Computed values

Calculations on the reaction Ir(EtCp)(CO)2* → Ir(cyclo[C(CHCH3)CHCHCHCH])(CO)2* + H* on Ir(111) precovered with 5.6 CO per nm² (surface cell area 1.61 nm²) with harmonic transition-state theory on RPBE//rev-vdW-DF2 (remark: may be too fast, as any rise to the separated fragments isn't counted; the reactant is unbound in this method, so this means little) yield a decadic logarithm of the forward rate coefficient in s⁻¹ at 200 °C of -1.1, a decadic logarithm of the forward rate coefficient in s⁻¹ at 300 °C of 1.2 and a decadic logarithm of the forward rate coefficient in s⁻¹ at 400 °C of 2.9.

With harmonic transition-state theory on RPBE//rev-vdW-DF2, we obtain for H2* dissociation to 2 H* on Ru(0001) + 3.1 Me-amd/nm² (1.59 nm² cell, Me-amd: N,N'-dimethylacetamidinate) (remark: an adsorbed state may be short-lived; no saddle was found on the path) a decadic logarithm of the forward rate coefficient in s⁻¹ at 200 °C of 13.0, a decadic logarithm of the forward rate coefficient in s⁻¹ at 300 °C of 13.1 and a decadic logarithm of the forward rate coefficient in s⁻¹ at 400 °C of 13.1.

With harmonic transition-state theory on r²SCAN+rVV10//rev-vdW-DF2, we obtain for Rh(acac)(ads) + O(ads) → Rh(ads) + CH3C(O)2CHC(CH3)O(ads) on Rh(100) (acac: acetylacetonate) (remark: the same calculation in rev-vdW-DF2 missed its lab check on barriers) a log10 of the forward rate constant in site⁻¹ s⁻¹ at 200 °C and unit coverages of -4.6, a log10 of the forward rate constant in site⁻¹ s⁻¹ at 300 °C and unit coverages of -1.6, a log10 of the forward rate constant in site⁻¹ s⁻¹ at 400 °C and unit coverages of 0.5 and a log10 kb (s⁻¹ per site, unit coverages) at 300 °C of 6.1.

Calculations on the surface reaction NH2* → NH* + H* over θ-CuAl2(101) (Al/Cu termination) with harmonic transition-state theory on RPBE//rev-vdW-DF2 yield a decadic logarithm of the forward rate coefficient in s⁻¹ at 200 °C of -0.9, a decadic logarithm of the forward rate coefficient in s⁻¹ at 300 °C of 1.5, a decadic logarithm of the forward rate coefficient in s⁻¹ at 400 °C of 3.2 and a log10 kb (s⁻¹ per site, unit coverages) at 300 °C of 1.7.

With harmonic transition-state theory on optB88-vdW//rev-vdW-DF2, we obtain for AlHBr2* → AlBr2* + H* on D0₂₃-ZrAl3(110), Al-terminated (remark: the same calculation in rev-vdW-DF2 missed its lab check on barriers) a decadic logarithm of the forward rate coefficient in s⁻¹ at 200 °C of 10.3, a decadic logarithm of the forward rate coefficient in s⁻¹ at 300 °C of 10.9, a decadic logarithm of the forward rate coefficient in s⁻¹ at 400 °C of 11.3, a log10 kb (s⁻¹ per site, unit coverages) at 300 °C of 11.9 and a log10 of the reaction probability per incident gas molecule at 300 °C of 0.0.

Calculations on cleavage of CHC* into C2* and H* on CsCl-structured RuSi(110) with Ru/Si termination and 14.4 preadsorbed Si per nm² (surface cell area 0.97 nm²) with harmonic transition-state theory on optB88-vdW//rev-vdW-DF2 (remark: the same calculation in rev-vdW-DF2 missed its lab check on clean surfaces' barriers; an adsorbed state may be short-lived; the barrier may be too high, as the path starts above the reactants' lowest state; the surface itself rearranges) yield a decadic logarithm of the forward rate coefficient in s⁻¹ at 200 °C of -5.2, a decadic logarithm of the forward rate coefficient in s⁻¹ at 300 °C of -1.9 and a decadic logarithm of the forward rate coefficient in s⁻¹ at 400 °C of 0.5.

With harmonic transition-state theory on r²SCAN+rVV10//rev-vdW-DF2, we obtain for the reaction MoCp(CO)2(NO)* → MoCp(CO)(NO)* + CO* on Mo(111) (remark: the same calculation in rev-vdW-DF2 missed its lab check on barriers; an adsorbate's ring lies on the surface, and has nearly left its metal; it probably has a faster way to split) a decadic logarithm of the forward rate coefficient in s⁻¹ at 200 °C of 11.8, a decadic logarithm of the forward rate coefficient in s⁻¹ at 300 °C of 12.0 and a decadic logarithm of the forward rate coefficient in s⁻¹ at 400 °C of 12.2.

Calculations on the reaction Si2Cl6* → 2 SiCl3* on Si-terminated CoSi2(111) precovered with 0.7 iPr-dad per nm² (1.49 nm² cell, iPr-dad: 1,4-diisopropyl-1,4-diazabutadiene) with harmonic transition-state theory on optB88-vdW//rev-vdW-DF2 (remark: the same calculation in rev-vdW-DF2 missed its lab check on clean surfaces' barriers; only an estimate, as no saddle converged; may be too fast, as any rise to the separated fragments isn't counted) yield a decadic logarithm of the forward rate coefficient in s⁻¹ at 200 °C of -0.2, a decadic logarithm of the forward rate coefficient in s⁻¹ at 300 °C of 2.0, a decadic logarithm of the forward rate coefficient in s⁻¹ at 400 °C of 3.5 and a log10 of the reactive sticking coefficient at 300 °C, neglecting site blocking by the layer of -7.3.

Calculations on the reaction MoOBr2* → MoOBr* + Br* on Mo/Si-terminated tetragonal MoSi2(110) with harmonic transition-state theory on RPBE//rev-vdW-DF2 yield a decadic logarithm of the forward rate coefficient in s⁻¹ at 200 °C of 7.9, a decadic logarithm of the forward rate coefficient in s⁻¹ at 300 °C of 8.8, a decadic logarithm of the forward rate coefficient in s⁻¹ at 400 °C of 9.4 and a log10 kb (s⁻¹ per site, unit coverages) at 300 °C of 6.9.

Calculations on the reaction RuCl2(CO)3* → RuCl(CO)3* + Cl* on Al-terminated RuAl(100) precovered with 1.9 CH3CH(CH2)CH3 per nm² (1.07 nm² cell) with harmonic transition-state theory on r²SCAN+rVV10//rev-vdW-DF2 (remark: the same calculation in rev-vdW-DF2 missed its lab check on clean surfaces' barriers; it may split as it lands; no saddle was found on the path; may be too fast, as any rise to the separated fragments isn't counted) yield a decadic logarithm of the forward rate coefficient in s⁻¹ at 200 °C of 11.9, a decadic logarithm of the forward rate coefficient in s⁻¹ at 300 °C of 12.2 and a decadic logarithm of the forward rate coefficient in s⁻¹ at 400 °C of 12.4.

Calculations on the dissociation of Ni(CH3N(CH2)CH2CH2N(CH3)CH3)* into Ni* and CH3N(CH2)CH2CH2N(CH3)CH3* on Al-terminated NiAl(100) with harmonic transition-state theory on optB88-vdW//rev-vdW-DF2 (remark: the same calculation in rev-vdW-DF2 missed its lab check on barriers; the barrier may be far too high, as the top wasn't joined to the reactant; no saddle, as the path falls straight to the products) yield a decadic logarithm of the forward rate coefficient in s⁻¹ at 200 °C of 6.2, a decadic logarithm of the forward rate coefficient in s⁻¹ at 300 °C of 7.4, a decadic logarithm of the forward rate coefficient in s⁻¹ at 400 °C of 8.2 and a log10 kb (s⁻¹ per site, unit coverages) at 300 °C of 9.9.

Calculations on SiF4* dissociation to SiF3* and F* on C54-phase TiSi2(131) with mixed Si/Ti termination (indexed with a < b < c) with harmonic transition-state theory on RPBE//rev-vdW-DF2 (remark: DFT didn't follow the whole path) yield a decadic logarithm of the forward rate coefficient in s⁻¹ at 200 °C of 8.0, a decadic logarithm of the forward rate coefficient in s⁻¹ at 300 °C of 8.8, a decadic logarithm of the forward rate coefficient in s⁻¹ at 400 °C of 9.3, a log10 kb (s⁻¹ per site, unit coverages) at 300 °C of -1.4 and a log10 of the reaction probability per incident gas molecule at 300 °C of -6.5.